Q: What does DFT (r2SCAN) give for orthorhombic RbLiCl₂ (#63) (metal: Li, start: crystal)?
A: The cathodic limit vs. Li is 0.00 V, the theoretical Li capacity of the first reduction plateau is 0 mAh/g, the oxidation potential vs. Li metal is 3.96 V, the first-step Li extraction capacity is 109 mAh/g and the voltage window width ΔV (vs. Li) is 3.96 V.